Calculated properties

CrGeF4 (C2/c), at 3 GPa / HISS / largest local spin magnetic moment μ$_{spin}$ 3.321 μ_B
ilmenite magnesium titanium trioxide / GGA-PBEsol / computed E$_g$ 3.63 eV; vs measured: band gap 3.7 eV (298 K)
NaAgTa$_2$N$_4$ (No. 1), at 2 GPa / r²SCAN / mean atomic volume 14.9 A^3/atom
HfAuMn (No. 107) / TM (remark: not the ground state) / near-Fermi-level density of states (DOS, window half-width ≈ 0.4 eV) 0.684 states/eV per atom / largest local spin magnetic moment μ$_{spin}$ 3.250 μ_B
Ta4Pt5Pd (P4/mmm), +4.5% uniaxial strain along [100] / GGA-PBEsol / near-Fermi-level density of states (DOS, window half-width ≈ 0.2 eV) 0.758 states/eV per atom / uniaxial stress (+ tensile, − compressive) 10.12 GPa
Nb$_2$TaV$_2$Al (No. 12), +1.5% shear strain between [001] and [010] / SOGGA / near-Fermi-level density of states (DOS, window half-width ≈ 0.2 eV) 0.940 states/eV per atom / elastic strain energy 0.822 meV per atom / tangential stress 1.129 GPa
HfTa6P4 (P-6m2) / HSE (remark: doubtful: the cell is unstable against strain in DFT) / elastic constant C$_{11}$ -545.5 GPa / elastic constant C$_{12}$ 1104 GPa / elastic constant C$_{13}$ 145.0 GPa / elastic constant C$_{33}$ 332.9 GPa / elastic constant C$_{44}$ 104.5 GPa
Li$_2$LaSi$_2$ (No. 123) / vdW-DF2 / near-Fermi-level density of states (DOS, window half-width ≈ 0.2 eV) 0.552 states/eV per atom
Pt2VMo2Se10 (P-3m1) / HSE / magnetic moment 0.07 μB/atom
HgSiSe (P3m1) / HSE (remark: doubtful: it includes the strain energy of another functional's geometry) / formation enthalpy 0.12 eV atom⁻¹
SiO$_2$ (silicon(IV) oxide) (No. 227) / GGA-PBEsol / minimum optical phonon frequency ω$_{min}$ at the Γ point (imaginary modes negative) -85.85 cm^-1 / mean electronic dielectric constant ε$_∞$ 2.082 / orientationally averaged refractive index in the long-wavelength limit 1.443 / optical birefringence (extraordinary minus ordinary) 0.000; vs measured: refractive index 1.479 (high cristobalite (cubic), at 589 nm); SiO2 (amorphous): electronic permittivity 2.098 (extrapolated from visible refractive index, refractive index dispersion); SiO2 (quartz, P3121): size of the birefringence 0.009 (amethyst quartz)
W$_2$MnTe$_4$Se$_2$ (No. 156) / DFT-LDA (remark: not the ground state) / magnetic moment 0.27 μB/atom
HfMnSb (No. 129) / r²SCAN / near-Fermi-level density of states (DOS, window half-width ≈ 0.2 eV) 0.454 states/eV per atom
YGe$_2$ (No. 141) / DFT-LDA / mean atomic volume 20.4 A^3/atom
Hg2ZnSe2Te (I-4m2) / r²SCAN (remark: without LO-TO splitting) / highest Γ-point phonon frequency 183 cm^-1
SrIn (No. 63) / HSE12s / near-Fermi-level density of states (DOS, window half-width ≈ 0.2 eV) 0.477 states/eV per atom / ⟨v$_F$⟩ 5.495 10⁵ m/s / Hill-averaged shear modulus G$_H$ 18.23 GPa / modulus of elasticity (Hill average) 44.56 GPa / relative energy E$_{rel}$ (reference: R-3m structure) -103.7 meV per atom / VRH Poisson's ratio 0.222